Computed values

[PBEsol] Nb2W2CN (I-4m2): ρλ perpendicular to the c-axis = 11.05 10⁻¹⁶ Ω m², ρ0 × λ (∥ c) = 13.88 10⁻¹⁶ Ω m², νH = 0.265, aggregate compressional wave velocity VP = 6.428 km s⁻¹, polycrystalline transverse sound velocity = 3.634 km s⁻¹, Debye temperature (elastic) = 517.5 K
[r2SCAN] ScZnGa2 (R-3m): ρλ perpendicular to the c-axis = 18.26 10⁻¹⁶ Ω m², ρ0 × λ (∥ c) = 14.35 10⁻¹⁶ Ω m²
[PBEsol] NbN (R3m): ρλ perpendicular to the c-axis = 11.33 10⁻¹⁶ Ω m², ρ0 × λ (∥ c) = 21.17 10⁻¹⁶ Ω m²
[PBEsol] Ti5Cu (P4/mmm): ρλ perpendicular to the c-axis = 9.189 10⁻¹⁶ Ω m², ρ0 × λ (∥ c) = 18.35 10⁻¹⁶ Ω m², νH = 0.325, aggregate compressional wave velocity VP = 5.935 km s⁻¹, polycrystalline transverse sound velocity = 3.021 km s⁻¹, Debye temperature (elastic) = 402.3 K
[r2SCAN] Ta2Ag (I4/mmm): ρλ perpendicular to the c-axis = 8.160 10⁻¹⁶ Ω m², ρ0 × λ (∥ c) = 15.76 10⁻¹⁶ Ω m²
[r2SCAN] TiZn2Ge (P4/mmm): ρλ perpendicular to the c-axis = 13.29 10⁻¹⁶ Ω m², ρ0 × λ (∥ c) = 16.45 10⁻¹⁶ Ω m²
[PBEsol] Zr2ZnGa (P4/mmm), in the Zr2ZnAl lattice: ρλ perpendicular to the c-axis = 8.896 10⁻¹⁶ Ω m², ρ0 × λ (∥ c) = 23.22 10⁻¹⁶ Ω m²
[PBEsol] CaNiSn2Ge (I4mm): ρλ perpendicular to the c-axis = 21.38 10⁻¹⁶ Ω m², ρ0 × λ (∥ c) = 20.70 10⁻¹⁶ Ω m², νH = 0.337, aggregate compressional wave velocity VP = 4.146 km s⁻¹, polycrystalline transverse sound velocity = 2.053 km s⁻¹, Debye temperature (elastic) = 247.3 K
[optPBE-vdW] MoPt (P-6m2): ρλ perpendicular to the c-axis = 6.489 10⁻¹⁶ Ω m², ρ0 × λ (∥ c) = 6.553 10⁻¹⁶ Ω m²
[PBEsol] HfZrZn (P63/mmc): ρλ perpendicular to the c-axis = 12.58 10⁻¹⁶ Ω m², ρ0 × λ (∥ c) = 9.146 10⁻¹⁶ Ω m², νH = 0.331, aggregate compressional wave velocity VP = 4.143 km s⁻¹, polycrystalline transverse sound velocity = 2.084 km s⁻¹, Debye temperature (elastic) = 260.9 K
[r2SCAN] Pd2AgB (R3m): ρλ perpendicular to the c-axis = 15.24 10⁻¹⁶ Ω m², ρ0 × λ (∥ c) = 11.84 10⁻¹⁶ Ω m²
[r2SCAN] HfZn2Sb (I-4m2): ρλ perpendicular to the c-axis = 14.80 10⁻¹⁶ Ω m², ρ0 × λ (∥ c) = 23.32 10⁻¹⁶ Ω m²
[OFR2] RuIr (P-6m2): ρλ perpendicular to the c-axis = 5.063 10⁻¹⁶ Ω m², ρ0 × λ (∥ c) = 4.793 10⁻¹⁶ Ω m²
[r2SCAN] Y2LiSn (P4/mmm): ρλ perpendicular to the c-axis = 16.66 10⁻¹⁶ Ω m², ρ0 × λ (∥ c) = 19.32 10⁻¹⁶ Ω m²
[r2SCAN] HfRhNiZn (I-4m2): ρλ perpendicular to the c-axis = 42.55 10⁻¹⁶ Ω m², ρ0 × λ (∥ c) = 5.781 10⁻¹⁶ Ω m²
[PBEsol] PtAgCu (I4mm), in the AuAgCu lattice: ρλ perpendicular to the c-axis = 7.933 10⁻¹⁶ Ω m², ρ0 × λ (∥ c) = 12.71 10⁻¹⁶ Ω m²